Computed values

Within r²SCAN with half a core hole, an O atom (of a hydroxyl; neighbours Zn at 2.01 Å (which has 4 O), Ga at 2.15 Å (5 O), In at 2.30 Å (5 O); H at 0.993 Å; 0.99 Å from the defect) at interstitial H (charge +1; as a hydroxyl; nearest metals Zn at 2.5 Å, Ga at 2.6 Å, Zn at 2.6 Å, In at 2.6 Å and In at 2.8 Å) in low-density non-crystalline InGaZnO4 (mass density 4.75 g/cm³) (broadening width 1 eV, energies corrected to reproduce the experimental peak in ZnO) (remark: such values missed their lab check; a learned potential made the glass) is found to have an onset of the O K-edge absorption (where the cross-section reaches 0.25 Mb) of 533.80 eV, a centroid of the O K-edge absorption (over 528 to 548 eV) of 539.96 eV, a peak energy of the O K-edge absorption (1st of 2 peaks) of 535.4 eV and a peak energy of the O K-edge absorption (2nd of 2 peaks) of 539.8 eV.